Computed values

Task: estimate the DFT (r2SCAN) result for orthorhombic EuSc2O4 in Cmcm (species: Ti).
Answer: energy given off on taking up solid Ti 0 eV per Ti atom and mass of Ti taken up in step 1 relative to initial sample mass 0.0 %